{"formula": "tetragonal TiRuNi2", "sg": "P4/mmm, tetragonal", "xc": "HSE06", "bulk elastic modulus [GPa]": 232}